Computed values

F6Li3Tl (P-3c1) was studied in HSE06, where its calculated minimum vertical gap between the valence and conduction bands equals 5.56 eV.
Within HSE06, LuOI (C2/m) is found to have a calculated minimum vertical gap between the valence and conduction bands of 4.39 eV.